Relaxed structures from a DFT study of the etch step *TaOCl2 + *Cl → TaOCl3(g) (the Ta is an adatom, and takes Cl from the terrace) on Ta(110) with 4.9 Cl per nm² on its terrace

They can include metastable forms and reference structures, such as a clean host or a free molecule. Learned potentials proposed many of the starting structures, and made any amorphous part.

A slab (Cl8OTa65), relaxed in r2SCAN+rVV10 with the first 32 atoms held:
74
Lattice="11.4097 0 0 -3.8032 10.7572 0 0 0 25" pbc="T T F"
Ta 0.951 1.345 6
Ta 3.803 1.345 6
Ta 6.656 1.345 6
Ta 9.508 1.345 6
Ta 0 4.034 6
Ta 2.852 4.034 6
Ta 5.705 4.034 6
Ta 8.557 4.034 6
Ta -0.951 6.723 6
Ta 1.902 6.723 6
Ta 4.754 6.723 6
Ta 7.606 6.723 6
Ta -1.902 9.412 6
Ta 0.951 9.412 6
Ta 3.803 9.412 6
Ta 6.656 9.412 6
Ta 0 0 8.329
Ta 2.852 0 8.329
Ta 5.705 0 8.329
Ta 8.557 0 8.329
Ta -0.951 2.689 8.329
Ta 1.902 2.689 8.329
Ta 4.754 2.689 8.329
Ta 7.606 2.689 8.329
Ta -1.902 5.379 8.329
Ta 0.951 5.379 8.329
Ta 3.803 5.379 8.329
Ta 6.656 5.379 8.329
Ta -2.852 8.068 8.329
Ta 0 8.068 8.329
Ta 2.852 8.068 8.329
Ta 5.705 8.068 8.329
Ta 0.002 4.004 10.582
Ta 5.72 4.04 10.602
Ta -0.955 6.719 10.636
Ta 1.908 6.716 10.585
Ta 4.758 6.714 10.647
Ta -1.907 9.425 10.583
Ta 0.949 9.434 10.617
Ta 3.806 9.411 10.593
Ta 0.964 1.348 10.669
Ta 3.801 1.337 10.66
Ta 6.639 1.345 10.7
Ta 9.503 1.337 10.686
Ta 2.873 4.029 10.656
Ta 8.558 4.056 10.698
Ta 7.613 6.729 10.659
Ta 6.643 9.385 10.678
Ta 1.003 5.232 12.758
Ta 2.871 8.113 12.825
Ta -2.792 8.158 12.835
Ta -0.876 2.761 12.949
Ta 4.795 2.783 12.853
Ta 6.601 5.338 12.866
Ta 0.017 8.034 12.875
Ta -0.999 10.642 12.892
Ta 1.956 2.664 12.975
Ta 7.623 2.72 13.031
Ta 5.687 8.023 12.997
Ta 1.842 10.739 13.012
Ta 4.667 10.651 12.961
Ta 7.6 10.744 12.99
Ta -1.837 5.434 13.057
Ta 3.786 5.395 13.168
O 0.04 6.458 14.291
Cl 3.827 1.331 14.713
Cl 7.771 6.684 14.719
Cl 7.161 0.971 14.847
Cl 0.478 1.688 14.833
Cl 6.134 9.737 14.839
Cl 9.166 3.655 14.883
Ta 1.831 6.87 14.992
Cl 3.709 5.486 15.683
Cl 1.818 8.204 16.896

A slab (Cl8OTa65), relaxed in r2SCAN+rVV10 with the first 32 atoms held:
74
Lattice="11.4097 0 0 -3.8032 10.7572 0 0 0 25" pbc="T T F"
Ta 0.951 1.345 6
Ta 3.803 1.345 6
Ta 6.656 1.345 6
Ta 9.508 1.345 6
Ta 0 4.034 6
Ta 2.852 4.034 6
Ta 5.705 4.034 6
Ta 8.557 4.034 6
Ta -0.951 6.723 6
Ta 1.902 6.723 6
Ta 4.754 6.723 6
Ta 7.606 6.723 6
Ta -1.902 9.412 6
Ta 0.951 9.412 6
Ta 3.803 9.412 6
Ta 6.656 9.412 6
Ta 0 0 8.329
Ta 2.852 0 8.329
Ta 5.705 0 8.329
Ta 8.557 0 8.329
Ta -0.951 2.689 8.329
Ta 1.902 2.689 8.329
Ta 4.754 2.689 8.329
Ta 7.606 2.689 8.329
Ta -1.902 5.379 8.329
Ta 0.951 5.379 8.329
Ta 3.803 5.379 8.329
Ta 6.656 5.379 8.329
Ta -2.852 8.068 8.329
Ta 0 8.068 8.329
Ta 2.852 8.068 8.329
Ta 5.705 8.068 8.329
Ta 6.681 1.342 10.613
Ta 0.934 1.359 10.638
Ta -0.009 4.049 10.601
Ta 2.865 4.032 10.606
Ta 5.723 4.019 10.65
Ta -0.98 6.713 10.587
Ta 1.909 6.739 10.635
Ta 4.798 6.713 10.591
Ta 0.942 9.419 10.64
Ta 3.822 1.344 10.677
Ta 9.512 1.344 10.669
Ta 8.567 4.016 10.674
Ta 7.613 6.709 10.656
Ta -1.898 9.435 10.664
Ta 3.785 9.383 10.669
Ta 6.659 9.415 10.665
Ta 5.765 0.043 12.814
Ta 3.947 5.388 12.808
Ta -0.09 8.032 12.792
Ta -0.015 0.069 12.942
Ta 1.843 2.687 12.872
Ta -0.915 2.823 12.934
Ta -1.87 5.449 12.922
Ta 0.928 5.43 12.883
Ta 5.722 7.959 12.89
Ta 7.657 2.552 12.971
Ta 6.703 5.288 13.029
Ta 2.82 7.976 13.047
Ta -2.857 8.123 13.034
Ta 4.718 10.656 12.994
Ta 4.758 2.745 13.082
Ta -0.974 10.752 13.057
O 2.477 6.071 14.272
Cl 0.993 9.344 14.694
Cl 9.49 1.425 14.762
Cl 3.281 1.804 14.946
Cl 6.42 3.526 14.925
Cl 8.056 6.44 14.857
Cl 4.471 8.887 14.88
Cl -2.576 9.836 14.914
Ta 2.472 4.257 14.968
Cl 1.855 3.927 17.193

A slab (Cl8OTa65), relaxed in r2SCAN+rVV10 with the first 32 atoms held:
74
Lattice="11.4097 0 0 -3.8032 10.7572 0 0 0 25" pbc="T T F"
Ta 0.951 1.345 6
Ta 3.803 1.345 6
Ta 6.656 1.345 6
Ta 9.508 1.345 6
Ta 0 4.034 6
Ta 2.852 4.034 6
Ta 5.705 4.034 6
Ta 8.557 4.034 6
Ta -0.951 6.723 6
Ta 1.902 6.723 6
Ta 4.754 6.723 6
Ta 7.606 6.723 6
Ta -1.902 9.412 6
Ta 0.951 9.412 6
Ta 3.803 9.412 6
Ta 6.656 9.412 6
Ta 0 0 8.329
Ta 2.852 0 8.329
Ta 5.705 0 8.329
Ta 8.557 0 8.329
Ta -0.951 2.689 8.329
Ta 1.902 2.689 8.329
Ta 4.754 2.689 8.329
Ta 7.606 2.689 8.329
Ta -1.902 5.379 8.329
Ta 0.951 5.379 8.329
Ta 3.803 5.379 8.329
Ta 6.656 5.379 8.329
Ta -2.852 8.068 8.329
Ta 0 8.068 8.329
Ta 2.852 8.068 8.329
Ta 5.705 8.068 8.329
Ta 6.666 1.33 10.617
Ta 0.002 4.032 10.584
Ta 5.696 4.027 10.591
Ta 8.555 4.027 10.629
Ta 4.73 6.739 10.614
Ta 7.617 6.764 10.606
Ta -1.904 9.408 10.632
Ta 3.8 9.42 10.593
Ta 0.948 1.344 10.664
Ta 3.804 1.334 10.66
Ta 9.513 1.334 10.666
Ta 2.854 4.055 10.665
Ta -0.949 6.719 10.686
Ta 1.888 6.723 10.676
Ta 0.949 9.403 10.683
Ta 6.644 9.427 10.665
Ta -0.865 2.76 12.833
Ta 6.591 5.516 12.751
Ta 4.845 2.66 12.889
Ta 7.618 2.682 12.937
Ta 0.854 5.281 12.855
Ta 2.893 8.138 12.884
Ta 4.696 10.686 12.903
Ta 0.013 0.024 13.043
Ta 5.738 0.016 12.962
Ta 1.906 2.682 12.997
Ta 9.404 5.329 13.029
Ta 3.821 5.437 12.998
Ta -2.867 8.119 12.97
Ta 5.647 8.09 12.962
Ta -0.972 10.683 12.96
Ta -0.043 8.022 13.074
O 7.807 4.416 14.255
Cl 9.404 1.495 14.713
Cl 1.862 6.692 14.712
Cl 0.546 9.835 14.85
Cl 1.521 0.979 14.882
Cl 3.47 3.66 14.867
Ta 5.992 4.162 14.936
Cl -1.612 7.044 14.906
Cl 7.019 9.035 14.853
Cl 5.835 4.319 17.262

A slab (Cl5Ta64), relaxed in r2SCAN+rVV10 with the first 32 atoms held:
69
Lattice="11.4097 0 0 -3.8032 10.7572 0 0 0 25" pbc="T T F"
Ta 0.951 1.345 6
Ta 3.803 1.345 6
Ta 6.656 1.345 6
Ta 9.508 1.345 6
Ta 0 4.034 6
Ta 2.852 4.034 6
Ta 5.705 4.034 6
Ta 8.557 4.034 6
Ta -0.951 6.723 6
Ta 1.902 6.723 6
Ta 4.754 6.723 6
Ta 7.606 6.723 6
Ta -1.902 9.412 6
Ta 0.951 9.412 6
Ta 3.803 9.412 6
Ta 6.656 9.412 6
Ta 0 0 8.329
Ta 2.852 0 8.329
Ta 5.705 0 8.329
Ta 8.557 0 8.329
Ta -0.951 2.689 8.329
Ta 1.902 2.689 8.329
Ta 4.754 2.689 8.329
Ta 7.606 2.689 8.329
Ta -1.902 5.379 8.329
Ta 0.951 5.379 8.329
Ta 3.803 5.379 8.329
Ta 6.656 5.379 8.329
Ta -2.852 8.068 8.329
Ta 0 8.068 8.329
Ta 2.852 8.068 8.329
Ta 5.705 8.068 8.329
Ta 6.657 1.357 10.638
Ta -0.01 4.026 10.601
Ta 2.859 4.044 10.626
Ta 5.701 4.037 10.614
Ta 8.542 4.038 10.628
Ta 4.75 6.719 10.647
Ta 7.602 6.734 10.637
Ta -1.909 9.414 10.64
Ta 3.804 9.425 10.584
Ta 6.641 9.418 10.623
Ta 0.939 1.345 10.684
Ta 3.797 1.337 10.658
Ta 9.507 1.354 10.683
Ta -0.944 6.723 10.687
Ta 1.897 6.725 10.675
Ta 0.957 9.402 10.687
Ta 4.782 2.738 12.847
Ta 6.608 5.357 12.846
Ta 5.709 0.018 12.928
Ta 1.94 2.73 12.914
Ta 7.582 2.728 12.897
Ta -0.943 2.81 12.937
Ta 0.919 5.265 12.886
Ta 3.807 5.348 12.9
Ta 9.478 5.355 12.928
Ta 2.972 8.134 12.88
Ta 5.725 8.082 12.865
Ta 8.504 8.119 12.889
Ta -1.008 10.735 12.948
Ta 4.689 10.695 12.921
Ta 7.565 10.691 12.937
Ta 0.023 8.065 13.045
Cl 9.145 1.587 14.742
Cl 1.873 6.751 14.702
Cl 1.288 1.116 14.773
Cl -1.59 7.059 14.806
Cl 0.459 9.897 14.84

A slab (Cl8OTa65), relaxed in r2SCAN+rVV10 with the first 32 atoms held:
74
Lattice="11.4097 0 0 -3.8032 10.7572 0 0 0 25" pbc="T T F"
Ta 0.951 1.345 6
Ta 3.803 1.345 6
Ta 6.656 1.345 6
Ta 9.508 1.345 6
Ta 0 4.034 6
Ta 2.852 4.034 6
Ta 5.705 4.034 6
Ta 8.557 4.034 6
Ta -0.951 6.723 6
Ta 1.902 6.723 6
Ta 4.754 6.723 6
Ta 7.606 6.723 6
Ta -1.902 9.412 6
Ta 0.951 9.412 6
Ta 3.803 9.412 6
Ta 6.656 9.412 6
Ta 0 0 8.329
Ta 2.852 0 8.329
Ta 5.705 0 8.329
Ta 8.557 0 8.329
Ta -0.951 2.689 8.329
Ta 1.902 2.689 8.329
Ta 4.754 2.689 8.329
Ta 7.606 2.689 8.329
Ta -1.902 5.379 8.329
Ta 0.951 5.379 8.329
Ta 3.803 5.379 8.329
Ta 6.656 5.379 8.329
Ta -2.852 8.068 8.329
Ta 0 8.068 8.329
Ta 2.852 8.068 8.329
Ta 5.705 8.068 8.329
Ta 9.509 1.33 10.608
Ta 3.805 1.353 10.626
Ta 2.824 4.034 10.624
Ta 5.709 4.023 10.595
Ta 1.881 6.734 10.587
Ta 4.762 6.74 10.631
Ta 7.616 6.729 10.588
Ta -1.902 9.438 10.648
Ta 6.639 9.396 10.648
Ta 6.678 1.336 10.665
Ta 0.946 1.358 10.698
Ta -0.001 4.035 10.673
Ta 8.586 4.021 10.652
Ta -0.955 6.713 10.666
Ta 0.961 9.425 10.662
Ta 3.793 9.414 10.674
Ta 6.76 5.387 12.798
Ta 8.653 0.017 12.919
Ta 2.87 0.088 12.946
Ta 10.417 2.59 12.876
Ta 4.691 2.7 12.881
Ta 3.798 5.412 12.856
Ta 1.011 5.469 12.893
Ta 2.762 8.011 12.861
Ta 8.456 8.073 12.851
Ta 7.662 2.665 13.022
Ta 1.938 2.755 13.016
Ta -1.855 5.346 13.021
Ta 5.704 7.968 13.012
Ta 0.005 8.076 12.99
Ta 1.924 10.737 13.015
Ta 7.587 10.69 12.954
O 5.282 6.076 14.244
Cl -0.059 4.092 14.737
Cl 1.35 0.979 14.813
Cl -1.591 7.191 14.806
Cl 3.97 9.204 14.757
Cl 6.151 1.752 14.942
Cl 0.4 9.808 14.85
Ta 5.296 4.225 15.005
Cl 7.831 4.458 15.048
Cl 3.887 3.845 16.799

A slab (Cl8OTa65), relaxed in r2SCAN+rVV10 with the first 32 atoms held:
74
Lattice="11.4097 0 0 -3.8032 10.7572 0 0 0 25" pbc="T T F"
Ta 0.951 1.345 6
Ta 3.803 1.345 6
Ta 6.656 1.345 6
Ta 9.508 1.345 6
Ta 0 4.034 6
Ta 2.852 4.034 6
Ta 5.705 4.034 6
Ta 8.557 4.034 6
Ta -0.951 6.723 6
Ta 1.902 6.723 6
Ta 4.754 6.723 6
Ta 7.606 6.723 6
Ta -1.902 9.412 6
Ta 0.951 9.412 6
Ta 3.803 9.412 6
Ta 6.656 9.412 6
Ta 0 0 8.329
Ta 2.852 0 8.329
Ta 5.705 0 8.329
Ta 8.557 0 8.329
Ta -0.951 2.689 8.329
Ta 1.902 2.689 8.329
Ta 4.754 2.689 8.329
Ta 7.606 2.689 8.329
Ta -1.902 5.379 8.329
Ta 0.951 5.379 8.329
Ta 3.803 5.379 8.329
Ta 6.656 5.379 8.329
Ta -2.852 8.068 8.329
Ta 0 8.068 8.329
Ta 2.852 8.068 8.329
Ta 5.705 8.068 8.329
Ta 0.951 1.333 10.627
Ta 6.653 1.315 10.605
Ta 2.863 4.002 10.614
Ta -0.949 6.744 10.603
Ta 1.899 6.716 10.625
Ta 4.763 6.735 10.59
Ta 0.95 9.425 10.638
Ta 3.802 9.423 10.628
Ta 6.653 9.423 10.645
Ta 3.822 1.339 10.652
Ta 9.505 1.354 10.696
Ta 0.003 4.041 10.698
Ta 5.735 4.014 10.65
Ta 8.565 4.036 10.669
Ta 7.612 6.702 10.667
Ta -1.907 9.416 10.652
Ta 1.925 2.637 12.847
Ta 7.579 2.599 12.823
Ta 3.872 5.318 12.778
Ta -1.816 5.454 12.841
Ta -0.061 8.075 12.784
Ta 5.719 0.009 12.944
Ta 2.775 8.077 12.888
Ta 5.639 8.1 12.876
Ta 0.024 0.037 12.964
Ta 2.85 0.004 13.018
Ta 4.812 2.679 13.022
Ta 1.057 5.459 13.036
Ta 8.545 8.057 12.993
Ta 4.714 10.715 13.004
Ta -0.911 2.707 13.077
Ta 6.684 5.347 13.07
O 2.655 6.393 14.256
Cl 8.567 4.045 14.701
Cl 9.958 0.893 14.87
Cl 4.293 1.001 14.877
Cl 0.766 3.653 14.876
Cl -2.36 9.746 14.857
Cl 5.015 4.503 15.039
Ta 4.384 7.032 15.007
Cl 6.985 7.124 14.956
Cl 4.283 8.363 16.896

A slab (Cl8OTa65), relaxed in r2SCAN+rVV10 with the first 32 atoms held:
74
Lattice="11.4097 0 0 -3.8032 10.7572 0 0 0 25" pbc="T T F"
Ta 0.951 1.345 6
Ta 3.803 1.345 6
Ta 6.656 1.345 6
Ta 9.508 1.345 6
Ta 0 4.034 6
Ta 2.852 4.034 6
Ta 5.705 4.034 6
Ta 8.557 4.034 6
Ta -0.951 6.723 6
Ta 1.902 6.723 6
Ta 4.754 6.723 6
Ta 7.606 6.723 6
Ta -1.902 9.412 6
Ta 0.951 9.412 6
Ta 3.803 9.412 6
Ta 6.656 9.412 6
Ta 0 0 8.329
Ta 2.852 0 8.329
Ta 5.705 0 8.329
Ta 8.557 0 8.329
Ta -0.951 2.689 8.329
Ta 1.902 2.689 8.329
Ta 4.754 2.689 8.329
Ta 7.606 2.689 8.329
Ta -1.902 5.379 8.329
Ta 0.951 5.379 8.329
Ta 3.803 5.379 8.329
Ta 6.656 5.379 8.329
Ta -2.852 8.068 8.329
Ta 0 8.068 8.329
Ta 2.852 8.068 8.329
Ta 5.705 8.068 8.329
Ta 0.948 1.33 10.631
Ta 3.822 1.348 10.615
Ta 6.65 1.32 10.642
Ta 2.866 4.014 10.597
Ta 8.57 4.037 10.638
Ta -0.946 6.749 10.645
Ta 1.894 6.71 10.619
Ta 4.765 6.723 10.608
Ta 0.942 9.43 10.574
Ta 3.804 9.427 10.641
Ta 6.641 9.413 10.638
Ta 9.507 1.349 10.654
Ta 0 4.042 10.712
Ta 5.745 4.005 10.682
Ta 7.626 6.707 10.68
Ta -1.911 9.408 10.671
Ta 1.978 2.667 12.847
Ta 3.865 5.279 12.784
Ta 0.02 8.188 12.84
Ta 8.561 0.005 12.938
Ta 11.325 0.019 12.884
Ta 2.875 0.051 12.939
Ta 7.664 2.645 12.915
Ta -1.86 5.382 12.886
Ta 2.791 8.018 12.869
Ta 5.671 8.126 12.896
Ta 1.806 10.689 12.919
Ta 4.758 2.626 12.975
Ta -0.919 2.659 13.004
Ta 1.046 5.448 13.047
Ta 8.565 8.037 13.028
Ta 6.729 5.351 13.101
O 2.684 6.372 14.268
Cl 6.879 1.058 14.781
Cl 0.701 3.539 14.838
Cl 8.503 4.1 14.815
Cl -0.702 6.73 14.767
Cl -2.434 9.918 14.798
Cl 5.021 4.457 15.012
Ta 4.396 7.036 15.018
Cl 6.954 7.135 15.029
Cl 4.105 8.489 16.785
